Calculated properties

Q: What does DFT-LDA give for a (110)-oriented surface of L10 iron platinum in P4/mmm (11.4 Å thick layer)?
A: The magnetization M is 1.6 Bohr magnetons per atom.

Task: estimate the rVV10 result for a free-standing 2D crystal of MnFePBr in Pmm2 (2-layer stack).
Answer: magnetization M 1.0 Bohr magnetons per atom

Q: What does DFT (PBEsol) give for a neutral Ba vacancy defect in Ba2LaTaO6 in R-3 (40-atom host supercell)?
A: The total magnetization of the cell is 2 Bohr magnetons and the highest spin magnetic moment among all atomic sites is 0.181 Bohr magnetons.

Q: What does DFT-LDA give for the (11-20) surface of MgSiO3 in R3c (4.9 Å film) (remark: doubtful: it includes the strain energy of another functional's geometry)?
A: The surface energy is 1.6 J/m2.